Computed values

Task: estimate the r²SCAN with HSE06 band edges result for Tb on Ca's site in Ca3MgO4 (Cmmm) (site 4f at 0.25 0.25 0.5, in the growth that favours it most) (remark: further charges may be stable).
Answer: formation energy for EF in the middle of the band gap -1.43 eV